Computed values

compound	symmetry	case	observed	theory	bulk modulus [GPa]
MgCuSn	F-43m	-	-	GGA-PBEsol	73
Y2Sc5AlN8	P4/mmm, no. 123	-	-	PET-MAD-S 1.6 (machine-learned potential)	181
FePtGeSi	P2_1, no. 4	-	-	PET-OMat-S (machine-learned potential)	133
GaAl2Sb3	I-4m2	-	-	DFT-LDA	56
Sn3N4	P31c, no. 159	-	Sn3N4 (γ, spinel, Fd-3m): bulk modulus = 149 GPa (equation of state)	GGA-PBE	110
ordered Sc0.5In0.5N	P4/mmm, no. 123	-	-	GGA-PBEsol	194
Fe6Al2SnSi3	P3m1	-	-	PET-OMat-S (machine-learned potential)	159
CdI2	P4_2/nmc, no. 137	on the lattice of HgI2	unstrained CdI2 (CdI2 type, P-3m1): bulk modulus = 18.04 GPa (298 K, isothermal, Hill average of single-crystal elastic constants, Brillouin scattering)	rVV10	17